DFT results

r²SCAN+rVV10 run on A15 V₃Sn finished: density of states N(E) averaged over approximately E_F ± 0.4 eV = 1.259 states/eV per atom
rSCAN run on Bi2 Cd1 Zn2 [P3̄m1, No. 164] finished: density of states N(E) averaged over approximately E_F ± 0.4 eV = 0.307 states/eV per atom